Compound  Space group  Theory  Θ_D (elastic) [K]
triclinic Ga2AsPS6Se2  P1  PET-OMAD-S (machine-learned potential)  230.5
tetragonal MgAg2Cu  I4/mmm  HSE06  251.1
cubic FeOsRhGe  F-43m  PBEsol  351.6
orthorhombic Na2PbI4  Cmmm  PBEsol  115.8
orthorhombic ordered In0.8Ga0.2N  Imm2  PET-OMat-S (machine-learned potential)  415.9
monoclinic ordered Ga0.6In0.4As0.8Sb0.2  Cm  PET-MAD-S 1.6 (machine-learned potential)  269.2
Ba2CaSnTe4  P2/m  PBEsol  192.5
monoclinic Li2SiS3  Cc  PBEsol  351.3